Simulation summary

Q: What does MACE-MPA-0 (machine-learned potential) give for delta′-NbN (relaxed from P63/mmc polymorph 2)?
A: The energy relative to the P63/mmc (form 1) structure is -110.3 meV/atom.